compound & space group & method & V/N [Å³/atom] \\
\hline
TiCuSi & Pnma, no. 62 & r²SCAN & 14 \\
Cs8Li4Ge12SbAs3 & R3 & r²SCAN & 32 \\
Cs3Cu3Mg2ZnTe6 & Imm2 & r²SCAN & 31 \\
TiV2BC2 & Cmcm & r²SCAN & 9 \\
Tl2Ca2O5 & Cmc21, no. 36 & HSE & 14 \\
CuCrO4 & Cmcm, no. 63 & r²SCAN+U & 12 \\
AgMg2AlSe4 & I-42m, no. 121 & r²SCAN+rVV10 & 25 \\
Ca2Cu2Ga & Immm, no. 71 & GGA-PBEsol & 20 \\